r2SCAN + Kubo-Greenwood on PBEsol geometries run on non-crystalline WSi2, melt-quenched, atoms at rest (remark: this method missed its lab check on glasses; the true value may be far higher, owing to localization; such Si-rich glasses come out far too low; not fully relaxed; a learned potential made the glass) finished: ρ(T → 0) = 315 μΩ-cm
LDA run on orthorhombic Pca2_1 Hf0.5Zr0.5O2 with Gd and Ce on 6.25% and 3.12% of the cation sites and compensating V_O on 1.56% of the O sites, stress-free, one quasi-random Zr15Hf14Gd2CeO63 cell (remark: not checked against measurements) finished: a-axis length = 5.216 Å, cell parameter b = 5.031 Å, unit-cell dimension along the c axis = 5.059 Å
RPBE//rev-vdW-DF2 run on reaction Ti(CH3CH(CH2)CH3)(N(CH3)2)2Cl* → Ti(N(CH3)2)2Cl* + CH3CH(CH2)CH3* on Al-terminated γ-TiAl(110) (remark: this method puts whole depositions too far uphill) finished: ΔE_r (each adsorbed species calculated separately) = -0.81 eV
PBEsol on HSE06 geometries run on diamond cubic silicon, Mo interstitial, charge +1, spin 1/2, about C3v symmetry, nucleus: Si with 4 Si at 2.35 to 2.36 Å, 4.52 Å from the atom with the most spin, mean of 3 alike (remark: sensitive to the k-mesh) finished: N↑ − N↓ in the atom's Voronoi cell = 0.003 electrons
HSE06 run on 3C-SiC (space group F-43m), H on C's site finished: transition level ε(+1/+3) measured from the VBM = 0.89 eV, transition level ε(+1/+3) measured down from the CBM = 1.34 eV, transition level ε(0/+1) measured from the VBM = 2.04 eV, transition level ε(0/+1) measured down from the CBM = 0.18 eV
rev-vdW-DF2 run on CHCHCHCHCC* + O* → CCHCHCHCC* + OH* on Cu(111) finished: carbon-hydrogen distance in the activated complex (bond being broken) = 1.36 Å, d(H–O) at the transition state for the incipient bond = 1.31 Å, ν‡ (magnitude of the imaginary frequency, fixed slab) = 1530 cm-1, net Bader charge of the adsorbate at the transition state = -1.66 e, ΔZPE‡ (forward) = -0.15 eV
r2SCAN on r2SCAN+rVV10 geometries run on hydrogenated amorphous silicon carbonitride (SiCN:H) with 39% H (modelled as Si36N22C28H54), one NO molecule, at one cell's bottleneck, centred 1.95 Å from the nearest atom of the undisturbed glass, closest contact N to H 2.12 Å (remark: not checked against measurements; the glass is a bond-switching model; the search can miss sites where the gas takes an electron or reacts) finished: activation energy for permeation, from the gas phase to the top of the easiest path through the glass = 0.40 eV, migration barrier from the lowest-energy site to the highest saddle point on the most favorable path through the glass = 0.47 eV
r2SCAN run on V_O + 1H defect complex in low-density a-InGaZnO4, ρ = 4.75 g cm⁻³, charge +1, with H bonded to In at 1.78 Å, Zn at 1.81 Å, and 2.40 Å from the nearest O (remark: a learned potential made the glass; this method's wavenumbers just missed their lab check) finished: frequency of the highest harmonic H mode = 1608 cm-1, net atomic charge of H from Bader analysis = -0.40 e
LC-ωPBE-D3(BJ)/SMD//B3LYP-D4 run on Hf-N scission by HF at an oxidized Hf nitride surface (aqueous, cluster model Hf(OH)3-NH2), 3 further explicit waters, etchant at 1 mol/L, a path on which the metal first binds the new group (remark: this method missed its lab check; the change with temperature is unreliable; the metal has fewer neighbors than in many solids, so may react far more easily than its film; the metal may hold too few waters; ωB97M-V's barriers on metals are below measured ones) finished: log10(k_Eyring/s⁻¹) per bond at 80 °C with 1 mol/L etchant = 3.8
r2SCAN+rVV10 run on SiH4 on fluorinated anatase-phase TiO2(101) with terminal and bridging F densities of 5.2 and 5.2 nm⁻², coverage 0.86 per nm², intact finished: shortest nonbonded Si···F distance between adsorbate Si and surface F = 3.31 Å, maximum change in Si–H bond length upon adsorption = 0.001 Å
CCSD(T)//ωB97X-D3(BJ) run on the gas-phase dissociative electron attachment e⁻ + Ge(OH) → Ge + OH⁻ (remark: not checked against measurements; an atom's spin-orbit lowering may be too small) finished: 0 K thermochemical threshold energy = 2.43 eV
RPBE on rescaled r2SCAN geometries run on rhodium metal (space group Fm-3m, no. 225), freestanding 0.67 nm thick membrane with (110) surface orientation, made, 5 atomic layers, with 9.8 O atoms/nm² adsorbed in an ordered layer on the top face, 300 K, current along [001] (remark: not checked against measurements; functionals differ widely on its moments) finished: ballistic-limit G/W = 8.52 G₀/nm, Sharvin conductance per unit area = 0.969 ×10¹⁵ S/m², ballistic conductance per area normalized to the bulk value = 0.416, bulk-normalized conductivity (CRTA, same τ as bulk) = 0.130, ballistic conductance relative to the clean film along the same crystal direction = 0.624